Task: estimate the r2SCAN result for a (11-20) slab of SmFe₄Co intermetallic (space group P-6m2).
Answer: surface energy per unit area 1.95 J m-2

Task: estimate the r2SCAN result for a (10-10) slab of LaMg₆Ag₄ intermetallic (space group P-6m2).
Answer: surface energy per unit area 0.90 J m-2

Task: estimate the HSE06 result for keutschite (AgAsCu₂S₄).
Answer: calculated min. direct gap 1.20 eV

Q: What does PBEsol give for SrPt₃Al₂ intermetallic (space group P6/mmm)?
A: The total magnetic moment per atom is 0.00 μ_B/atom.

Task: estimate the r2SCAN, with faces that a learned potential relaxed and DFT didn't result for the zirconium oxide Zr₂O (space group P312).
Answer: 5 nm particle formation energy from slabs optimized with a machine learning potential rather than DFT -1.702 eV per atom

Task: estimate the r2SCAN result for a (102) slab of TaVNi intermetallic (space group Amm2) (no spin).
Answer: surface energy per unit area 2.95 J m-2

Task: estimate the PBEsol result for the calcium rhodium germanide CaRh₄Ge₆ (space group I-42m).
Answer: heat of formation -0.60 eV per atom

Task: estimate the r2SCAN result for liberite (lithium beryllium silicate).
Answer: calculated min. direct gap 7.16 eV